{"formula": "monoclinic ordered TiS₀.₅Se₀.₅Te", "sg": "Pm", "xc": "r²SCAN+D3(BJ)", "density of states N(E) averaged over approximately EF ± 0.2 eV [states/eV per atom]": 0.320}